PtPdSi2(100) surface [Pmn21], 5.3 Å slab
functional: PBEsol
surface energy: 1.66 J/m2